First-principles data

According to HSE06, a fluorine atom occupying a nitrogen lattice site paired with a fluorine atom occupying a nitrogen lattice site in wurtzite gallium mononitride (charge +1, spin 1/2, about C1 symmetry, nucleus: N with 4 Ga at 1.94 to 1.95 Å, 1.95 Å from the atom with the most spin) (remark: this charge is never the stable one) has a principal ¹⁴N hyperfine value (smallest in size) of 25.3 MHz, a principal ¹⁴N hyperfine value (middle in size) of 25.4 MHz, a principal ¹⁴N hyperfine value (largest in size) of 35.2 MHz and a core-polarization part of the isotropic ¹⁴N hyperfine coupling of -2.86 MHz.